Computed values

* SnSi4C5 (I-4m2): DFT-HSE06 calculated smallest direct gap 2.101 eV